According to kinetic Monte Carlo on the mean of r²SCAN and BEEF-vdW, O* on Pt_ML/Ru(0001) after O2 exposure (3 L, T = 250 K) has an oxygen coverage of 0.00 ML.
At the r²SCAN (VASP, relaxed, cells: 2) level, B for Si in plane 4 (site 1, with 4 Si as neighbours) at a contact of amorphous Ti0.50Si0.50 on Si, sample 1 shows a segregation energy from the bulk of -0.91 eV, a shift of the electron barrier of 0.568 eV and a volume added by the dopant of -12.2 Å³.
At the BEEF-vdW (VASP, hop ceiling: 0.01) level, O on Ir(111) exposed to 30 L O2 at 200 K shows an adsorption energy of the last O atoms of -1.14 eV and a mean O adsorption energy of -1.29 eV.
According to HSE06 with spin–orbit coupling, a-Ti0.50Si0.50/Si (contact sample 8, dopant: Ga_Si, plane 5, site 3, NN: 4 Si) has a segregation energy from the bulk of -0.4 eV and a shift of the electron barrier of 1.24 eV.
According to the mean of r²SCAN and BEEF-vdW, O on Mo(110) exposed to 29.4 L O2 at 400 K has an adsorption energy of the last O atoms of -3.22 eV and a mean O adsorption energy of -3.90 eV.
According to r2SCAN, the As_Si defect with 4 Ti and 3 Si in its coordination shell at site 6 in plane 1 of the Si/a-Ti0.50Si0.50 junction (wide sample 4) has a volume added by the dopant of 2.62 Å³, an energy left once the dopant is taken out of 0.016 eV and a volume change left once the dopant is taken out, in size of 0.88 Å³.
According to r²SCAN (CP2K, on a learned potential's structure, mesh ang: 28, transmission mesh ang: 130), a (21-30) Ru GB with O solute occupying the substitutional site with more free volume has a specific resistance of 0.708 fΩ m².
At the HSE06 (CP2K, on a learned potential's structure, auxiliary basis: admm-tz2p) level, the O diffusion step Si(2+)–Si(3+)–O at the interface of SiO2 with (001)-oriented silicon (structural model B, entry 16, r(Si–Si) = 2.32 Å, θ(Si–O–Si) = 138°) shows a formation energy relative to the atom in crystalline Si of -1.95 eV.
According to HSE06, Ge hopping along O-Sn(for Si⁴⁺)-O at a Si(110)/SiO2 interface, model D (around 6: Si-O-Si 127° and 123°) at +2.0% strain (remark: the structure didn't stay intact) has a formation energy relative to the atom in crystalline Si of 1.40 eV.
According to r²SCAN (our DFT code, on a learned potential's structure), a Σ3(112) grain boundary in Ir with N in hole 1 has a specific resistance of 0.568 fΩ m².
At the HSE06 level, the Si hop along Si⁰–Si³⁺–O at a rough SiO2/Si(001) interface (entry 25, d(Si–Si) = 2.37 Å, ∠Si–O–Si = 141°) shows a formation energy relative to the atom in crystalline Si of 3.50 eV, an energy change in the hop of 0.04 eV and a migration barrier of 1.55 eV.
At the r²SCAN (our DFT code, unrelaxed) level, substitutional P on Si site 1 (3 Ge and 1 Si neighbors) in layer 1 of the a-Ti0.50(Si,Ge)0.50/Si0.5Ge0.5 interface (sample 15) shows a segregation energy from the bulk of -0.69 eV and a shift of the electron barrier of -0.540 eV.